{"compound": "BaAlGeF", "space_group": "P4/nmm", "system": "(001) surface", "method": "r²SCAN", "specific surface energy [J/m^2]": 0.83}
{"compound": "(112̄2) OSb₃Zr₅ surface", "space_group": "P6₃/mcm, No. 193", "method": "r²SCAN", "specific surface energy [J/m^2]": 0.96}
{"compound": "parsonsite (O₁₀P₂Pb₂U)", "system": "(100) surface plane", "method": "r²SCAN", "specific surface energy [J/m^2]": 0.41}
{"compound": "(101̄0) C₃GaHf₄ surface", "space_group": "P6₃/mmc, No. 194", "method": "r²SCAN", "specific surface energy [J/m^2]": 2.12}
{"compound": "Sc3ZrN3", "space_group": "C2/m", "system": "(31-2) surface", "method": "r²SCAN", "specific surface energy [J/m^2]": 1.40}
{"compound": "(100) BaCu₂O₂ surface", "space_group": "I4₁/amd, No. 141", "method": "r²SCAN+rVV10", "remark": "may be polar", "specific surface energy [J/m^2]": 1.01}
{"compound": "TiRhAs", "space_group": "Pnma", "system": "(013) surface", "method": "GGA-PBEsol", "specific surface energy [J/m^2]": 1.91}
{"compound": "(011̄8) ordered Mg₀.₇₅Cd₀.₂₅S surface", "space_group": "R3̄m, No. 166", "method": "r²SCAN", "specific surface energy [J/m^2]": 0.46}
{"compound": "(012) Al₃Sc₇ surface", "space_group": "Immm, No. 71", "method": "GGA-PBEsol", "specific surface energy [J/m^2]": 1.45}
{"compound": "(311) Co₄MnNb surface", "space_group": "F4̄3m, No. 216", "method": "r²SCAN", "specific surface energy [J/m^2]": 2.59}
{"compound": "(112̄3) Ho₂RuZn₃ surface", "space_group": "R3̄m, No. 166", "method": "r²SCAN", "specific surface energy [J/m^2]": 1.37}
{"compound": "(121̄) Ca₂FeO₆Sb surface", "space_group": "P2₁/m, No. 11", "method": "r²SCAN", "specific surface energy [J/m^2]": 1.26}
{"compound": "(021) Er₂Ir₃Sn₅ surface", "space_group": "Cmc2₁, No. 36", "method": "r²SCAN", "specific surface energy [J/m^2]": 1.14}
{"compound": "(102) AsAu₃Sr₂ surface", "space_group": "Fmmm, No. 69", "method": "r²SCAN", "specific surface energy [J/m^2]": 0.63}
{"compound": "(100) TlSe-type InTe₂Tl surface", "method": "r²SCAN+rVV10", "specific surface energy [J/m^2]": 0.31}
{"compound": "(111) Au₄HgIn₃ surface", "space_group": "Pmm2, No. 25", "method": "r²SCAN+rVV10", "specific surface energy [J/m^2]": 0.78}